Simulation summary

* Pca2_1 Hf<sub>0.5</sub>Zr<sub>0.5</sub>O<sub>2</sub> (001) slab in vacuum (6 cation layers), polar axis c, Hf and Zr in alternate planes, 1×2 cell, with 2 × (OH⁻ added on the positive face and H⁺ added on the negative face), doped with 2 In for Hf and 1 O vacancy per 53 Å² cell, dopants in the outermost cation layer at the polarization's positive face: PBEsol on r2SCAN+rVV10 geometries (remark: the same calculation in r2SCAN+rVV10 missed its lab check; includes a lasting rearrangement of the host; includes a rearrangement of a face with the dopants in the middle) segregation energy from the film's middle (negative if favorable) -0.225 eV per In
* Pca2_1 ZrO<sub>2</sub> (001) slab in vacuum (6 cation layers), polar axis c, 1×2 cell, with 2 × (OH⁻ added on the positive face and H⁺ added on the negative face), doped with 2 In for Zr and 1 O vacancy per 53 Å² cell, dopants in the outermost cation layer at the polarization's positive face: one-shot HSE06 on r2SCAN+rVV10 orbitals and geometries (remark: the same calculation in r2SCAN+rVV10 missed its lab check; includes a lasting rearrangement of the host; includes a rearrangement of a face with the dopants in the middle) segregation energy from the film's middle (negative if favorable) -0.117 eV per In